formula & symmetry & case & theory & remark & result \\
\hline
K$_{2}$Ag$_{2}$Cd$_{2}$Se$_{3}$S & P1 & - & r2SCAN meta-GGA & - & reciprocal of the direction-averaged inverse hole effective mass 0.925 m_e; largest normal-mode wavenumber at the simulation cell's Brillouin-zone center 318.9 cm-1 \\
Ti$_{2}$B & R3m & - & r2SCAN meta-GGA & - & electrical resistivity at 300 K 70 μΩ·cm \\
CsGaCl$_{3}$ & P-1 & - & DFT (PBEsol) & - & ΔE$_{f}$ -1.6 eV atom⁻¹ \\
MgInAlTe$_{4}$ & I-4 & +2% [100] uniaxial strain, lateral dimensions fixed & DFT (PBEsol) & without LO-TO splitting & ω$_{max}$(Γ) 315 cm-1 \\